DFT results

We ran r2SCAN meta-GGA on a suspended (0001)-oriented film, 3.11 nm in thickness, of Pt2Al3 (space group P-3m1) (30 atomic planes, both surfaces ending in Al 0.97 Å above the adjacent Pt plane as cut, current in the [11-20] direction at 300 K, from atomic-sphere projections) and found that its surface-state fraction GSS/G of the ballistic conductance (states over 75% localised within 5 Å of the surface) is 0.0 %.
We ran r2SCAN meta-GGA on a free-standing 5.06 nm thick (110) film of NiAl (space group Pm-3m) (25 atomic layers, 300 K, current along [001], by projection on atomic spheres) and found that its surface-state fraction GSS/G of the ballistic conductance (states over 75% localised within 5 Å of the surface) is 3 %.
When a suspended (111)-oriented film, 2.96 nm in thickness, of tantalum (space group Im-3m) (31 atomic layers thick, [10-1] transport at 300 K, states projected onto atom-centered spheres) is calculated with r2SCAN meta-GGA (remark: magnetic here, unlike the bulk, perhaps spuriously; functionals differ widely on its moments), the surface-state fraction GSS/G of the ballistic conductance (states over 75% localised within 5 Å of the surface) is 0.0 %.